GaInAsSb (P3m1) by PBE → formation energy from the elements -0.19 eV atom⁻¹
CaCeO7Zr2 (Imma), La-on-Zr substitution (site 2 of 2), 1 of 8 replaced by PBE → calculated largest Eg near the Fermi energy 0.993 eV, calculated occupied-unoccupied gap 0.378 eV